Simulation summary

With BLYP, we obtain for cubic Ag3CrS4 (P-43m) (fixed CrAg3Se4 cell) a computed band gap of 0.00 eV. Calculations on trigonal Bi4Hg3CdAs4 (P3m1) with GGA-PBEsol yield a volume of 26.1 Å³/atom. With DFT-LDA, we obtain for La6Sb3Se2S (C2/m) (+3% uniaxial strain along [010]) a density of states within about 0.4 eV of the Fermi level of 0.498 states/eV per atom. Calculations on TiNbF6 (Fm-3m) with GGA-PBEsol yield a Poisson's ratio (Hill average) of 0.357.